First-principles data

crystal, symmetry, theory, hole effective mass (harmonic mean over directions) [m_e]
B5AlN4P2, No. 146, r²SCAN, 0.795